Calculated properties

compound	space group	case	method	isomer shift against Ru metal (Ru) [mm/s]	quadrupole coupling (Ru) [mm/s]	field gradient Vzz (Ru) [×10²¹ V/m²]	field gradient's asymmetry (Ru)
Ta2VRu	P4/mmm	99Ru Mössbauer spectrum	r2SCAN	0.13	0.61	7.93	0.00
RuIrGa2	P4/mmm	99Ru Mössbauer spectrum	r2SCAN	-0.61	0.19	2.40	0.00
Y-Ru-Tl compound Y₃Ru₂Tl	P4/mmm, tetragonal	99Ru Mössbauer spectrum	r2SCAN	-0.15	0.20	2.57	0.00
ruthenium rhodium phosphide RuRhP	Pnma, orthorhombic	99Ru Mössbauer spectrum	r2SCAN	-0.38	-0.18	-2.28	0.76
terbium ruthenium phosphide TbRu₂P₂	I4/mmm, tetragonal	99Ru Mössbauer spectrum	r2SCAN	-0.44	0.03	0.43	0.00
Ru-Pt-Zn compound RuPt₆Zn	P4/mmm, tetragonal	99Ru Mössbauer spectrum	r2SCAN	-0.44	0.09	1.11	0.00
La-Mg-Ru compound La₂Mg₁₇Ru₄	I4̄2m, tetragonal	99Ru Mössbauer spectrum	r2SCAN	-0.38	1.01	13.0	0.04
Ru-Ir compound RuIr	Pmma, orthorhombic	99Ru Mössbauer spectrum	r2SCAN	-0.14	0.02	0.30	0.71
strontium ruthenium rhodium silicide Sr₂RuRh₃Si₄	P4̄m2, tetragonal	99Ru Mössbauer spectrum	r2SCAN	-0.34	0.30	3.91	0.00
RuS₃Cl₈	P1̄, triclinic	99Ru Mössbauer spectrum	r2SCAN+rVV10	-0.41	-0.46	-5.97	0.15
PtRu₂N₁₀H₃₀Cl₁₀	C2/m, monoclinic	99Ru Mössbauer spectrum	r2SCAN+rVV10	-0.45	-1.78	-23.0	0.33
Y-Ru-Au-Ga compound Y₂RuAuGa₄	Amm2, orthorhombic	99Ru Mössbauer spectrum	r2SCAN	-0.37	0.19	2.40	0.17